Task: estimate the DFT-r2SCAN result for Mg segregated to a substitutional site at the Σ5 (310)[001] STGB in fcc Cu (boundary decorated with one Mg atom per 0.20 nm², elongated along its normal at 0 K with the cross-section held fixed, bicrystal cell of 40 sites, smallest width 3.6 Å, interboundary distance 12 Å, strain computed from the undecorated bicrystal's length).
Answer: distance between the Cu-Cu neighbours that the load stretches most (at the highest stress) 3.49 Å, radius of the largest void, to the nearest nucleus (at the highest stress) 2.1 Å and largest lateral slip between neighbouring atoms (at the highest stress) 0.4 Å